DFT results

With PET-MAD (a learned potential), we obtain for C hopping along C(for Si²⁺)-O-Si⁴⁺ at a Si(001)/SiO2 interface, model A (across 17: Si-O-Si 144°) a form. energy w.r.t. the atom in c-Si of 0.0878 eV and a reaction energy of the hop of 2.05 eV.